Q: What does r²SCAN+rVV10 give for the band of the antisymmetric deformation of CH3 bonded to N (12 modes per cell) at the reacting site after the step Zn-O-H* + Hf(NMe2)4 → Zn-O-Hf(NMe2)3* + HNMe2 (earlier: ZnMe2 binds at O-H and loses Me as CH4, then H2O replaces the grafted group's Me with OH, releasing CH4) on α-cristobalite SiO2(101) with 4.9 single silanols per nm² (1.6 nm² cell) (remark: such values missed their lab check in r2SCAN+rVV10; the product may have lower forms)?
A: The minimum harmonic wavenumber among the band's modes is 1447 cm^-1, the ν̃_harm of the band's highest-wavenumber component is 1509 cm^-1, the vibrational wavenumber (harmonic, probing field normal to the surface) is 1486 cm^-1 and the band position (harmonic, electric vector parallel to the surface) is 1481 cm^-1.